Simulation summary

LDA predicts that a freestanding sheet of orthorhombic GeSe (3L) has a cleavage energy of 0.47 J/m^2. r2SCAN+D4 gives a freestanding sheet of BiSbTe₃ in No. 160 (layer count 1) a cleavage energy of 0.26 J/m^2.